Calculated properties

Compound  Space group  System  Method  Remark  Result
β-Si3N4(0001) with 6.0 OH and 6.0 NH per nm²  -  reaction Ru(tmm)(CO)3 → Ru(tmm)(CO)2* + CO (Ru(tmm)(CO)3 = tricarbonyl(trimethylenemethane)ruthenium) at a full inhibitor layer of (dimethylamino)trimethylsilane (bound by SiMe3(NMe2) + H* → SiC3H9* + C2H7N; 2.0 per nm²), less one molecule per cell,, 1.50 nm² cell  ωB97M-V//r2SCAN+rVV10  not checked against measurements; an unconfirmed saddle; the slab has a lower form  E_TS − E(separated reactants) 0.86 eV; activation barrier from the adsorbed state 1.62 eV; change in transition-state energy on inhibition, inhibited minus uninhibited, most favourable site on each surface -0.18 eV
cyclo[C(CH₂CH₃)(O)CHCHCHCH](ads) → CH₃CH₂C(O)CHCHCHCH(ads) on Mo(110)  -  -  r2SCAN+rVV10//rev-vdW-DF2  not checked against measurements  ΔE_rxn (species adsorbed separately) -0.57 eV
amorphous indium gallium zinc oxide with an atomic ratio of In:Ga:Zn = 5:1:6  -  H atom (of a hydroxyl; nearest O at 1.015 and 1.56 Å; its O has Zn at 1.98 Å (which has 3 O), In at 2.21 Å (6 O), In at 2.23 Å (6 O)) at an O vacancy holding two H (charge +2; as one H on metal and a hydroxyl; the missing O was bonded to 1 In, 1 Ga and 1 Zn; nearest metals Zn at 1.7 Å, Ga at 2.0 Å, In at 2.8 Å, Zn at 3.3 Å and Zn at 3.3 Å)  DFT-r2SCAN  such values missed their lab check, which had only other elements; a learned potential made the glass  ²H quadrupole coupling constant C_Q 0.158 MHz; asymmetry parameter η of the electric field gradient tensor 0.04
hydroxylated (101) surface of α-cristobalite SiO₂, 4.9 OH nm⁻², all single silanols  -  reaction O-AlCl2* + H2O + H2O → O-AlCl(OH)* + HCl + H2O (co-reactant's ligand exchange; following O-H* + AlCl3 → O-AlCl2* + HCl; the grafted Al is bonded to one O and one OH of the surface), A = 1.63 nm² per surface cell  r2SCAN+rVV10  -  Al–O distance for the bond formed in the reaction, in the product 1.72 Å
amorphous HfO2 with 6.7 OH per nm²  -  reaction [C5H13O2Si]* + Hf(MeCp)2Me(OMe) → Me* + [C5H13O2Si]Hf(MeCp)2(OMe)* (Hf(MeCp)2Me(OMe) = methoxo(methyl)bis(methylcyclopentadienyl)hafnium) at a full inhibitor layer of trimethoxy(propyl)silane (bound by Si(nPr)(OMe)3 + H* → SiC5H13O2* + CH4O; 2.5 per nm²), 1.19 nm² cell, gas at 10 Pa  transition-state theory on optB88-vdW//r2SCAN+rVV10  not checked against measurements; from a constrained structure, not a true saddle; one patch of a glass that a learned potential made; with estimated vibrations  Arrhenius activation energy of the surface reaction starting from the adsorbed state at 250 °C 3.40 eV; log10 of the surface reaction rate constant relative to the adsorbed state, k in s⁻¹, T = 250 °C -21.9; log10 of the reaction probability per impingement at T = 250 °C -31.2
macedonite (TiPbO₃)  -  Zr on the Pb site  DFT-r2SCAN  -  zirconium Bader net charge at a total defect charge of +2 2.72 e
α-Al₂O₃  R-3c, rhombohedral  H interstitial defect neighboring F on the O site, ground-state structure at each charge state q  DFT-HSE06  not checked against measurements  relaxation volume at charge -2, Fermi level at the top of the valence band 14.7 Å^3; V_rel (q = -2, E_F = CBM) -1.7 Å^3; strain derivative of the defect formation energy, dE_f/dε, for biaxial tension in the (001) plane, q = -2, E_F at the VBM -677 meV/%; lowest slope of formation energy vs. tensile strain among defect orientations, uniaxial stress along [100], charge -2, Fermi level at the valence band maximum -337 meV/%; max. dE_f/dε over orientations (uniaxial stress ∥ [100], tensile ε > 0, q = -2, E_F = E_VBM) -106 meV/%
Si-terminated fluorite CoSi2(111) under a thin melt-quenched Al2O3 layer  -  overlayer of 51 atoms/nm², averaged over 2 samples, substrate cut with its top layer 0.77 Å above the next (Co) layer, surface cell area 147 Å²  DFT-r2SCAN  a learned potential made the layer  d_Co-Al (mean, added atom–substrate bonds) 2.55 Å; d_Si-Al (mean, added atom–substrate bonds) 2.70 Å; d_Si-O (mean, added atom–substrate bonds) 1.75 Å
regular Si-O bond near the interface of SiO2 on Si0.75Ge0.25(001) strained to Si  -  0.8 Å into the amorphous SiO2 from interface 1, total charge 0, reaction: Si-O + H2 → Si-H + H-O  HISS + transition-state theory with a kT/h prefactor  one path at one site in one model; not checked against measurements  base-10 logarithm of the zero-point-corrected forward rate in s⁻¹ at 125 °C -28.6; base-10 logarithm of the zero-point-corrected forward rate in s⁻¹ at 400 °C -11.4; log10 k_−1 (k_−1 in s⁻¹, reverse step, ZPE-corrected) at 125 °C 4.3; log10 k_−1 (k_−1 in s⁻¹, reverse step, ZPE-corrected) at 400 °C 8.0
H interstitial in amorphous In-Ga-Zn-O (In:Ga:Zn = 1:1:4)  -  structure 5, 156 atoms per cell  HSE06 (relaxed in HSE06)  a learned potential made the glass; not checked against measurements; the RPA puts such levels lower in energy  thermodynamic transition level (+1/-1) below E_C (most favorable site per charge state, only hydride configurations at q = -1) -0.76 eV; (+1/-1) charge transition level below the conduction band minimum, between the most stable site of each charge state -0.52 eV
(2×1)-reconstructed Si(100) carrying one H on every dimer atom  -  etch step (*Si)2SiCl2 + Cl(g) → (*Si)SiCl3 + *Si• (Cl• breaking the Si-Si back bond; once the site has reacted with 1 HCl), surface area of 1.18 nm² per cell  RPBE//r2SCAN+rVV10  not checked against measurements; the radical is already chemically bound; without the halogen atom's spin-orbit coupling  E_ads of the reactant prior to reaction (more negative = stronger binding) -0.89 eV
clean rutile TiO₂(110) surface  -  etch step HF(g) → F (on 1 Ti) + H (on 1 O) (HF splitting its H-F bond, starting over Ti and O), surface area of 1.15 nm² per cell  RPBE//r2SCAN+rVV10  not checked against measurements; sensitive to the slab's thickness  reaction energy relative to the separated reactants -1.01 eV
the gas-phase reaction SnH3(NEt2) → SnH2(NEt2) + H  -  -  CCSD(T)//PBE0-D3(BJ)  -  BDE_298 301.0 kJ mol⁻¹
TaN(001)/amorphous SiO₂/TaN(001) structure with its oxygen content raised by 4.0 atoms per nm²  -  interface #2  DFT-PBEsol  one small model of the interface; the same calculation in HSE06 failed its lab check on electron barriers  hole barrier height from the Fermi level to the oxide VBM 3.05 eV
amorphous phase of InGaZnO₄ (3 K/ps quench)  -  O atom (bonded to 1 In, 1 Ga and 1 Zn at 1.83 to 2.15 Å), defect-free, melt-quenched sample 7  r2SCAN with semicore states  such values missed their lab check; a learned potential made the glass  ¹⁷O quadrupolar coupling constant C_Q 4.27 MHz
H interstitial in amorphous In-Ga-Zn-O (In:Ga:Zn = 2:3:1)  -  structure 7, 174 atoms per cell  r2SCAN + transition-state theory  a learned potential made the glass; the activation energy is too high, to judge by measurements  lg(D / cm² s⁻¹) at 100 °C for q = +1 -18.4; lg(D / cm² s⁻¹) at 200 °C for q = +1 -14.8; lg(D / cm² s⁻¹) at 300 °C for q = +1 -12.4; lg(D / cm² s⁻¹) at 400 °C for q = +1 -10.8
a 3-layer stack of WSi2N4 in AbBcBbA BcCaCcB CbBaBbC stacking  -  sites lettered from the bottom, anions in capitals  HSE06 on r2SCAN+rVV10 geometries  not checked against measurements  V_2 − V_1 (mean electrostatic potential at each layer's atoms, layers numbered from the bottom) 132.3 mV; V_3 − V_2 (mean electrostatic potential at each layer's atoms, layers numbered from the bottom) -2.1 mV
substitutional In at the Ta site 4.2 Å below the Si-terminated TaSi₂(10-12) surface  -  -  RPBE on rescaled rev-vdW-DF2 geometries  the same calculation in rev-vdW-DF2 missed its lab check on pure metals  E_form(In_Ta) with respect to InH₃(g) − 3/2 H₂(g) and solid Ta 2.75 eV
Pt  Fm-3m  free-standing 1.25 nm diameter [100] nanowire, 32 atoms per repeat  DFT-PBEsol  not checked against measurements  formation energy per atom relative to the parent bulk crystal at 0 K 0.736 eV atom⁻¹; excess energy normalized by the nominal surface area at 0 K 2.45 J m-2
the gas-phase ion-pair formation e⁻ + SiI(OMe)2 → SiI(OMe)⁻ + OCH3⁺ (rearranged) + e⁻  -  -  r2SCAN-D4//ωB97X-D3(BJ)  not checked against measurements  thermochemical reaction threshold ΔE(0 K) 9.46 eV
reaction Pt(acac)2(g) + 1/2 Si2H6(g) → PtSi(s) + 2 CH3C(O)CHCCH2(g) + 1/2 H2(g) + 2 H2O(g)  -  acac: acetylacetonate  RPBE//rev-vdW-DF2  this method missed its lab check, putting depositions too far uphill  reaction energy from total electronic energies 0.40 eV; free energy change of the reaction at 200 °C, 1 bar of each gas -2.20 eV; free energy change of the reaction at 300 °C, 1 bar of each gas -2.71 eV; free energy change of the reaction at 400 °C, 1 bar of each gas -3.22 eV
gas-phase elimination of the NH₂⁻ anion from RhCl₂(NH₂)⁻ to leave RhCl₂  -  -  ωB97M-V//ωB97X-D3(BJ)  not checked against measurements  0 K dissociation energy 4.56 eV
gas-phase reaction SiH3(NsBu2) + H2O → SiH3(OH) + HNsBu2  -  -  r2SCAN-D4//PBE0-D3(BJ)  not checked against measurements  ΔH_rxn at 298 K -46.6 kJ mol⁻¹
gaseous CuC10H21N2 in the saturated vapor over solid Cu2(C10H21N2)2 (C10H21N2 has SMILES CCC(C)N=C(C)[N-]C(C)CC)  -  C2/c molecular crystal, primitive cell of 2 formula units, disorder represented by an ordered model  r2SCAN-D4//rev-vdW-DF2  the same calculation in rev-vdW-DF2 missed its lab check on differences between like compounds; melting and decomposition are ignored; this method overstates metal-organics' vapor pressures, on average over tenfold; the crystal's structure is less sure, from a coarse mesh; a very soft mode may overstate the entropy and pressure  mole fraction at the temperature giving a vapor pressure of 1 Torr 6.2e-23